First-principles data

r2SCAN-D4//PBE0-D3(BJ) predicts that the gas-phase reaction [InBr3]2 → 2 InBr3 has an enthalpy change of dissociation at 298 K of 110.8 kJ/mol.

optB88-vdW on rev-vdW-DF2 geometries predicts that an ordered monolayer of the sulfonic acid C12H26O3S (R-SO3H → RSO3* + ½ H2, R = dodecyl) on pristine Cu(100) (2-molecule cell, 5.26 molecules/nm²) (remark: not checked against measurements) has an average reaction energy per adsorbate (uncoated surface and gas as reference, negative = favourable) of -2.60 eV.